Calculated properties

We ran RPBE on rescaled r2SCAN geometries on the F_Cu-H_i pair in copper (Cu) (Fm-3m, cubic) (supercell, N_sites = 108) (remark: not checked against measurements) and found that its maximum binding energy among the configurations examined (attraction positive) is 0.236 eV.